First-principles data

Compound  Symmetry  Case  measured  Functional  Remark  Result
fluorite-type AuIn2  -  [111] axis strained uniaxially by -1.5%  -  PET-MAD-S 1.6 (machine-learned potential)  -  energy relative to the unstrained cell 0.905 meV/atom; uniaxial stress, positive in tension -0.786 GPa
Cd1 Hg1 S4 Zn2  Ama2  -  -  PBE0-1/3  doubtful: it includes the strain energy of another functional's geometry  energy relative to the I-4 order 13.03 meV/atom
Ca3TiN3  Cmcm  -  -  PBEsol+DMFT  -  largest lasting moment of a d shell in the paramagnet 0.235 μB; largest instantaneous moment of a d shell 1.461 μB; mass enhancement of the quasiparticles 1.360
C6 Nb3 Ta2 Ti1  P3m1  -  -  PET-MAD-S 1.6 (machine-learned potential)  -  elastic constant C44 71.10 GPa; Poisson's ratio (Hill average) 0.346; longitudinal speed of sound in a polycrystal 6.294 km/s; transverse speed of sound in a polycrystal 3.051 km/s; elastic Debye temperature 424.4 K
Ga1 Ru2 V1  Pm-3m  -  -  PET-MAD-S 1.6 (machine-learned potential)  -  formation energy -0.49 eV per atom
Al2 Co1 Nb1  I4/mmm  ferromagnetic  -  WC  -  magnetic moment 0.17 μB per atom
Co1 Fe1 Mn1 Ni1  R3m  (0001) biaxial strain, ε = +3%  -  DFT (PBEsol)  -  lattice constant a 2.511 Å; lattice constant c 23.83 Å; density 8.747 g/cm³; mean distance to the nearest neighbour 2.436 Å; shortest distance from Fe to its first shell of neighbours 2.484 Å; longest distance from Fe to its first shell of neighbours 2.511 Å
Bi4 Sc5 Se1  I4/m  -  -  DFT (LDA)  -  density of states within about 0.2 eV of the Fermi level 0.352 states/eV per atom
La1 O12 Sc2 Y5  P1  at 9 gigapascals  -  DFT (r2SCAN)  -  median energy of the optical transitions 9.515 eV
LiYTi2O6  R3  +1% uniaxial strain along [11-20], other dimensions held  -  hybrid DFT (HSE06)  -  calculated band gap 4.83 eV
CrRhNi2  F222  +2.4% biaxial strain in the (001) plane  -  WC  -  density of states within about 0.4 eV of the Fermi level 1.363 states/eV per atom; largest spin moment on one atom 1.623 μB
rock-salt WC  -  -  WC (simple hexagonal metal sublattice, P-6m2): formation enthalpy = -41 kJ/mol, or -0.21 eV/atom (298 K)  SCAN  -  formation energy 0.42 eV per atom
S6 Sn1 Ta1 Ti1  Cm  -  -  rVV10  -  volume 21.4 Å³ per atom
As2 B7 P6 Sb1  P3m1  -  -  MACE-MPA-0 (machine-learned potential)  -  lowest optical phonon at the zone centre (negative if imaginary) 22.51 cm⁻¹
Al3 O2 Sc9  P-3m1  [11-20] axis strained uniaxially by -1.2%  -  DFT (PBEsol)  -  energy relative to the unstrained cell 1.239 meV/atom; uniaxial stress, positive in tension -1.840 GPa
Bi1 Li1 O6 Sc2  R3  (0001) biaxial strain, ε = -1.5%  -  hybrid DFT (HSE06)  -  lattice constant a 5.275 Å; lattice constant c 14.54 Å; density 5.715 g/cm³; mean distance to the nearest neighbour 2.044 Å; shortest distance from Li to its first shell of neighbours 2.051 Å; longest distance from Li to its first shell of neighbours 2.051 Å
H4 O2 S1 Se1 Si2  Pc  at 3 gigapascals  -  DFT (LDA)  -  hole mass (harmonic mean over directions) 2.388 m_e
Hg1 O5 Zn4  C2/m  -  -  SevenNet-0 (machine-learned potential)  -  lowest optical phonon at the zone centre (negative if imaginary) -51.17 cm⁻¹
Ga3 N1 P2  P3m1  -  -  DFT (PBEsol)  -  elastic constant C44 50.09 GPa; Poisson's ratio (Hill average) 0.275; Vickers hardness (empirical estimate) 7.926 GPa; longitudinal speed of sound in a polycrystal 6.048 km/s; transverse speed of sound in a polycrystal 3.372 km/s; elastic Debye temperature 433.9 K
tetragonal spinel ZnV2O4  -  at 2 gigapascals  -  hybrid DFT (HSE06)  -  magnetic moment 0.00 μB per atom
Ir1 Rh1 Si2  P2_1/m  (010) biaxial strain, ε = +1%  -  DFT (r2SCAN)  -  longest distance from Ir to its first shell of neighbours 3.111 Å; strain normal to the (010) plane -1.454 %
Li6 Mo1 O6  R-3  -  -  MS-PBEl  -  formation energy -2.02 eV per atom
Mn2 O6 Ti1 Zn1  R3  -  -  DFT (r2SCAN)  -  largest spin moment on one atom 4.144 μB
Ga1 Mg1 Pt4 Y2  P-3m1  -  -  DFT (r2SCAN)  -  volume 19.0 Å³ per atom